Simulation summary

Q: What does r2SCAN give for LuAuSi in P-6m2?
A: The density is 11.66 g/cm³, the energy above competing phases is -23 meV/atom, the cohesive energy is 4.96 eV/atom and the states at Fermi level is 0.14 per eV per atom.

Q: What does HSE06 give for AgI3 in Immm?
A: The calculated band gap is 0.30 eV.

Q: What does r2SCAN, from the Fermi surface give for mitrofanovite Pt$_{3}$Te$_{4}$?
A: The mean plasma frequency is 4.74 eV.

Task: estimate the r2SCAN result for RbK(IO3)2 in P21/c, monoclinic.
Answer: formation energy -0.95 eV/atom

Task: estimate the AMSET (r2SCAN's bands fitted to HSE06's, with spin-orbit coupling) result for CdI2-type tin diselenide.
Answer: Seebeck coefficient with 10¹⁹ electrons per cm³ at 300 K by AMSET -286 μV/K, rate at which polar phonons scatter electrons in the pure crystal at 300 K 44.1 per ps and share of polar phonons in the pure crystal's scattering of electrons at 300 K 91 %

In experiments on BaTiS3 (hexagonal, P63cm), the band gap is 0.3 eV (approximate value).
Task: estimate the HSE06 result for BaTiS3 in Cmc21.
Answer: calculated band gap 0.52 eV

Task: estimate the r2SCAN+rVV10 result for PbCu$_{2}$SnTe$_{3}$ in Pnma (remark: without LO-TO splitting).
Answer: highest zone-center phonon frequency 231 cm-1

Task: estimate the HSE06 result for BiSbI$_{2}$ in C2/m.
Answer: calculated band gap 1.28 eV

Q: What does r2SCAN give for CsTaO3 in R-3?
A: The formation energy is -2.82 eV/atom.

Measurements on TiO2 (rutile, P42/mnm) find an electronic permittivity of 7.37 (weighted mean over directions).
Q: What does r2SCAN give for ramsdellite titanium dioxide in Pnma?
A: The electronic permittivity is 5.73, the lowest optical vibration is 58 cm⁻¹, the highest vibration at Γ, with the longitudinal shift is 864 cm⁻¹, the largest principal refractive index is 2.61 and the largest principal Born charge of Ti is 7.04 e.

Task: estimate the anisotropic Eliashberg theory in r2SCAN result for ZrHCl in R-3m.
Answer: superconducting temperature by anisotropic Eliashberg theory in r2SCAN 3.5 K

Task: estimate the r2SCAN+rVV10, from the Fermi surface result for Zr5FeSn2 in I4/mcm.
Answer: mean plasma frequency 2.55 eV

Q: What does r2SCAN+rVV10 give for Hf$_{2}$BCl$_{2}$ in P6$_{3}$/mmc?
A: The net magnetic moment is 0.00 μB/atom.

Q: What does PBE give for LiBaAuSnAs in P4/nmm?
A: The density is 7.21 g/cm³, the energy above competing phases is -7 meV/atom, the cohesive energy is 3.29 eV/atom and the states at Fermi level is 0.35 per eV per atom.

Task: estimate the r2SCAN+rVV10 result for KNaCl2 in P4/mmm (remark: without LO-TO splitting).
Answer: highest zone-center phonon frequency 220 cm-1

Q: What does anisotropic Eliashberg theory in r2SCAN give for Cu$_{2}$TlIn$_{6}$Bi in P4mm?
A: The superconducting temperature by anisotropic Eliashberg theory in r2SCAN is 2.6 K.